First-principles data

FeP4O12 [Pnma, no. 62] by r2SCAN+U -> spacing between the uppermost valence band and the next one of like spin 0.00 eV
Al2ZnMgY4 [R-3m, no. 166] by r2SCAN -> average net Bader charge per Y atom 1.33 e, average net Bader charge per Mg atom 0.82 e, average net Bader charge per Zn atom -1.37 e, average net Bader charge per Al atom -2.38 e
In5Rh6Cr [Cmmm, no. 65] by r2SCAN -> plasma energy ħω_p 2.55 eV, Fermi velocity v_F (rms) 3.43 ×10⁵ m/s, ρ·λ 29.2 ×10⁻¹⁶ Ω m², minimum plasma frequency 2.40 eV, maximum plasma frequency 2.77 eV, electrical resistivity times electron mean free path (ρ·λ) for transport along the best axis 26.9 ×10⁻¹⁶ Ω m²
Y2Br3 [C2/m, no. 12] by r2SCAN+rVV10 -> electron effective mass along the b axis 0.96 mₑ, electron effective mass along the c axis 1.6 mₑ, m_e* (⊥ bc) 32 mₑ
K3ErSb2O6 [P-3m1] by r2SCAN -> NN Sb–O separation 1.93 Å, NN Er–O separation 2.23 Å, NN K–O separation 2.84 Å
FeGdTeO6 [P-31c, no. 163] by r2SCAN+U shifted to the HSE06 gap -> n_⊥c (λ = 589 nm) 2.03, index of refraction for c-polarized light (589 nm) 1.96
Li8AuCd3 [Cm] by r2SCAN -> gold 5d occupation number per atom 9.9, gold 5d band centre (filled states only, Fermi level at zero) -4.41 eV, cadmium 4d occupation number per atom 10, cadmium 4d band centre (filled states only, Fermi level at zero) -9.02 eV
ZnTi5 [P-62m, no. 189] by r2SCAN -> average net Bader charge per Ti atom 0.24 e, average net Bader charge per Zn atom -1.22 e